With DFT (PBEsol), we obtain for the band of the O-H stretch of hydrogen-bonded OH bonded to Si (one mode per cell) at the reacting site after the step Mo(CO)6 → Mo(CO)5* + CO on α-cristobalite SiO<sub>2</sub>(101) with a single-silanol density of 4.9 nm⁻² (in-plane cell area of 1.6 nm²) (remark: the product may have lower forms) a mean length of the bonds involved in the stretch of 0.983 Å. With rev-vdW-DF2, we obtain for the band of the Si-H stretch of SiH bonded to Ge and two Si (one mode per cell) at the reacting site after the step SiH2Cl* → SiH* + HCl(g) (at two bonded surface atoms (Ge-SiH2Cl and Ge-H)) on Si(110) with adsorbed H covering the rest of the surface (in-plane cell area of 1.3 nm²) (remark: the product may have lower forms) a mean length of the bonds involved in the stretch of 1.509 Å.